With DFT (PBEsol), we obtain for Y2Ge2O7 (C2/m) (with the lattice vectors of Y2Si2O7) an avg. NN distance rNN of 1.810 Å and a Ge-site bond length averaged over the 4 nearest neighbours of 1.732 Å.

Calculations on Ga2NP (Pm) ((100) biaxial strain, ε∥ = +2%, ε⊥ = 0) with DFT (PBEsol) yield an avg. NN distance rNN of 2.100 Å, a shortest N nearest-neighbour distance of 1.970 Å and a maximum distance from N to its first-shell neighbors of 2.173 Å.

Calculations on Sc5InN6 (C2/m) ((001) biaxial strain, ε∥ = +1.6%, ε⊥ = 0) with DFT (PBE) yield an avg. NN distance rNN of 2.259 Å, a shortest In nearest-neighbour distance of 2.341 Å and a maximum distance from In to its first-shell neighbors of 2.368 Å.

With DFT (PBE), we obtain for PbSn4Se5 (I4/mmm) (+2.4% uniaxial strain along [100], other dimensions held) an avg. NN distance rNN of 3.016 Å, a shortest Se nearest-neighbour distance of 2.992 Å and a maximum distance from Se to its first-shell neighbors of 3.106 Å.

With DFT (PBEsol), we obtain for a sheet of Sc2PCl2I (-3% biaxial strain in its plane) an avg. NN distance rNN of 2.562 Å, a distance between the outermost atomic planes of 8.960 Å, a shortest Cl nearest-neighbour distance of 2.495 Å and a maximum distance from Cl to its first-shell neighbors of 2.499 Å.

With DFT (PBEsol), we obtain for HfWCN (P3m1) (uniaxial strain ∥ [0001]: +1.5%, transverse dimensions constant) an avg. NN distance rNN of 2.214 Å, a shortest W nearest-neighbour distance of 2.165 Å and a maximum distance from W to its first-shell neighbors of 2.195 Å.

With DFT (PBEsol), we obtain for Ni4TiSiO8 (F-43m) (with the lattice vectors of Ni4TiGeO8) an avg. NN distance rNN of 1.838 Å and a Si-site bond length averaged over the 4 nearest neighbours of 1.684 Å.

Calculations on Ru6AgNi (P-6m2) (with the lattice vectors of Co6AgNi) with DFT (PBEsol) yield an avg. NN distance rNN of 2.478 Å and a Ru-site bond length averaged over the 12 nearest neighbours of 2.513 Å.